Formula; Symmetry; System; Theory; Remark; Heat of formation [eV/atom]
Fe₅Pt₄Pd; Pmmm; -; MS1; doubtful: it includes the strain energy of another functional's geometry; -0.31
NaAg2PCl6; R3; -; SevenNet-0+D3(BJ) (machine-learned potential); -; -0.86
In₅GaSb₃As₃; Cm; -; DFT-LDA; -; -0.14
WInO₄; Cmmm; -; AM05; doubtful: it includes the strain energy of another functional's geometry; -1.80
LiGeBiSe₃; P3m1; 50% unlike-species pairs, P3m1 ordering; BLYP; -; -0.56
RhPt₅Al₄; P4/mmm; -; SOGGA; doubtful: it includes the strain energy of another functional's geometry; -0.75
La₃In₄Ge₂; C2/m; -; OFR2; doubtful: it includes the strain energy of another functional's geometry; -0.67
AlSeF; C2/m; -; rev-vdW-DF2; -; -1.96